Calculated properties

orthorhombic Co<sub>3</sub>Cu<sub>3</sub>Al<sub>2</sub> (space group Amm2), +1.5% biaxial strain in the (001) plane, other dimensions held
functional: PBEsol
mean NN distance: 2.508 Å
shortest Al nearest-neighbour distance: 2.512 Å
longest Al bond length in the first coordination shell: 2.595 Å

InAl5N6 (space group P3m1), -3% biaxial strain in the (0001) plane, other dimensions held
functional: r2SCAN
mean NN distance: 1.875 Å
shortest In nearest-neighbour distance: 2.036 Å
longest In bond length in the first coordination shell: 2.155 Å

hexagonal NiRu<sub>7</sub> (space group P-6m2), -1.5% biaxial strain in the (10-10) plane, other dimensions held
functional: r2SCAN
mean NN distance: 2.577 Å
shortest Ru nearest-neighbour distance: 2.561 Å
longest Ru bond length in the first coordination shell: 2.768 Å

tetragonal Sr<sub>2</sub>CuGaO<sub>3</sub>S (space group P4/nmm), +1.8% shear strain between [001] and [110]
functional: HSE06
mean NN distance: 2.183 Å
shortest O nearest-neighbour distance: 1.874 Å
longest O bond length in the first coordination shell: 1.971 Å

rhombohedral Sc<sub>2</sub>CF<sub>2</sub> (space group R-3m), +1.5% shear strain between [11-20] and [0001]
functional: r2SCAN+D3(BJ)
mean NN distance: 2.209 Å
shortest C nearest-neighbour distance: 2.270 Å
longest C bond length in the first coordination shell: 2.271 Å

orthorhombic Sc<sub>3</sub>SiS<sub>2</sub> (space group Immm), +1% biaxial strain in the (001) plane, other dimensions held
functional: r2SCAN
mean NN distance: 2.663 Å
shortest S nearest-neighbour distance: 2.674 Å
longest S bond length in the first coordination shell: 2.682 Å

orthorhombic TiFe<sub>5</sub>B<sub>2</sub> (space group Immm), on the lattice of HfFe5B2
functional: r2SCAN
remark: doubtful
mean NN distance: 2.208 Å
mean distance d<sub>avg</sub> of the 20 nearest atoms from the Ti site: 2.948 Å

rhombohedral In<sub>3</sub>Te<sub>4</sub> (space group R-3m), +1.6% uniaxial strain along [1-100], other dimensions held
functional: r2SCAN+D3(BJ)
mean NN distance: 2.938 Å
shortest Te nearest-neighbour distance: 2.871 Å
longest Te bond length in the first coordination shell: 3.266 Å

tetragonal Lu<sub>5</sub>CSe<sub>4</sub> (space group I4), on the lattice of La5CSe4
functional: r2SCAN
mean NN distance: 2.631 Å
mean distance d<sub>avg</sub> of the 6 nearest atoms from the Lu site: 2.998 Å

orthorhombic HfSnMgN (space group Cmcm), on the lattice of HfSnZnN
functional: r2SCAN+rVV10
mean NN distance: 2.219 Å
mean distance d<sub>avg</sub> of the 2 nearest atoms from the Mg site: 2.592 Å

triclinic C<sub>4</sub>N<sub>5</sub>Se<sub>3</sub> (space group P-1), +2% biaxial strain in the (001) plane, other dimensions held
functional: r2SCAN+D3(BJ)
mean NN distance: 1.476 Å
shortest C nearest-neighbour distance: 1.317 Å
longest C bond length in the first coordination shell: 1.464 Å

orthorhombic Zr<sub>3</sub>CoPd<sub>2</sub>Ge<sub>3</sub> (space group Amm2), on the lattice of Ti3CoPd2Ge3
functional: r2SCAN
mean NN distance: 2.477 Å
mean distance between the Zr site and its first-shell neighbors: 2.978 Å

cubic Re<sub>3</sub>Ir (space group Pm-3m), +2% biaxial strain in the (001) plane, other dimensions held
functional: r2SCAN
mean NN distance: 2.767 Å
shortest Re nearest-neighbour distance: 2.767 Å
longest Re bond length in the first coordination shell: 2.794 Å

tetragonal Ca<sub>2</sub>NiAu<sub>3</sub>Ga<sub>4</sub> (space group P-4m2), +3.6% biaxial strain in the (100) plane, other dimensions held
functional: r2SCAN
mean NN distance: 2.729 Å
shortest Ga nearest-neighbour distance: 2.514 Å
longest Ga bond length in the first coordination shell: 2.709 Å

tetragonal Ir<sub>4</sub>Rh<sub>5</sub>Ni (space group P4/mmm), -1.5% uniaxial strain along [001], other dimensions held
functional: r2SCAN
mean NN distance: 2.641 Å
shortest Ni nearest-neighbour distance: 2.542 Å
longest Ni bond length in the first coordination shell: 2.701 Å

hexagonal aluminium diboride (AlB<sub>2</sub>) (space group P6/mmm), +3% uniaxial strain along [11-20], other dimensions held
functional: r2SCAN
mean NN distance: 1.947 Å
shortest Al nearest-neighbour distance: 2.377 Å
longest Al bond length in the first coordination shell: 2.408 Å